{"compound": "gas-phase dissociative ionization e⁻ + WO(OMe) → W(OMe) + O⁺ + 2 e⁻", "method": "ωB97M-V//ωB97X-D3(BJ)", "remark": "not checked against measurements; a ground state's spin is unsure", "thermodynamic energy threshold E_thr at 0 K [eV]": 21.26}